DFT results

According to PBEsol, orthorhombic Y-Au compound YAu [Cmcm] (r2SCAN structure, axes a < c < b) has a ballistic conductance per unit area across the (111) plane of 0.508 ×10¹⁵ S/m².
According to transition-state theory on rev-vdW-DF2//r²SCAN+rVV10, the reaction Ru(tmm)(CO)3 → Ru(tmm)(CO)2* + CO* (Ru(tmm)(CO)3 = tricarbonyl(trimethylenemethane)ruthenium) at a full inhibitor layer of pivalic acid (bound by tBuCOOH → C5H9O2* + ½ H2; 3.8 per nm²), less one molecule per cell, on clean (0001) facet of Ru (1.57 nm² cell, gas at 10 Pa) (remark: not checked against measurements; from a constrained structure, not a true saddle; the inhibitors move aside, over an unknown barrier; the rate leaves out the wait in a deeper state, so may be far too fast; the top may be a constrained point on the way into the layer; with estimated vibrations) has a log10 of the surface reaction rate constant relative to the adsorbed state, k in s⁻¹, T = 250 °C of 4.7.
At the HSE06 on r²SCAN+rVV10 geometries level, the polar Pca2₁ phase of ZrO2 with 6.25 cat.% Ge ((111) film at 0% biaxial strain, one quasi-random Zr30Ge2O64 cell, uniform polarization reversal with oxygen crossing the cation planes, through Pbcm) (remark: not checked against measurements) shows a switching barrier Eb of 190.6 meV per formula unit.
At the r²SCAN ΔSCF level, an O atom (neighbours Ga at 1.87 Å (which has 4 O), Ga at 1.94 Å (5 O), Zn at 1.99 Å (6 O), Ga at 2.17 Å (4 O); 2.43 Å from the defect) at interstitial H (charge -1; as H on metal; nearest metals Ga at 1.6 Å, Ga at 2.2 Å, In at 2.2 Å, Ga at 2.8 Å and Zn at 3.0 Å) in a-InGaZnO4 (cooling rate 270 K/ps) (remark: not checked against measurements; a learned potential made the glass; usually not the lowest form at this charge; without the cell's charged background, about 0.2 eV higher per unit of positive charge) shows an O 1s BE shift vs. mean O BE of the defect-free film of 0.20 eV.